DFT results

wurtzite GaN in P63mc, F on N's site next to a vacancy of Ga, charge +1, spin 1, about Cs symmetry, nucleus: Ga with 4 N at 1.87 to 1.98 Å, 4.68 Å from the atom with the most spin by hybrid DFT (HSE06) (remark: the ground state is unsure) → quadrupole coupling eQVzz/h of ⁶⁹Ga -25.5 MHz, field-gradient asymmetry η 0.19, net spin on the atom (in its Voronoi cell) 0.001 electrons, net s spin on the atom (in its PAW sphere) -0.001 electrons, net d spin on the atom (in its PAW sphere) 0.002 electrons